Computed values

Q: What does rev-vdW-DF2 give for AlClI₂(ads) on (Al,Co)-terminated CoAl(110) with Cl preadsorbed at 6.6 nm⁻² (0.91 nm² of surface per periodic cell) (remark: this method missed its lab check on clean surfaces; the layer rearranges into a higher form than its reference, and a lower one may exist; an adsorbate has partly split; an adsorbed state may be short-lived)?
A: The shift in adsorption energy vs. the clean surface (positive if weaker) is 2.53 eV.